CrTiHfN3 (space group P3m1, trigonal), +2% biaxial strain in the (0001) plane, other dimensions held | GGA-PBEsol | computed VBM–CBM gap 0.00 eV